First-principles data

Formula & Space group & Case & Method & Result \\
\hline
orthorhombic AlPt$_{2}$Ba$_{2}$ & Fdd2, orthorhombic & - & r²SCAN & net spin moment 0.00 μB per atom \\
AcPd3Be2 & P6/mmm & - & r²SCAN & G 57 GPa; E-modulus 148 GPa \\
trigonal Ra$_{2}$S & P$\bar{3}$m1, trigonal & (01$\bar{1}$2) slab & r2SCAN+D4 & E$_{surf}$ 0.34 J m⁻² \\
tetragonal AlZn$_{2}$Zr & P4/mmm, tetragonal & (112) slab & r²SCAN & E$_{surf}$ 1.89 J m⁻² \\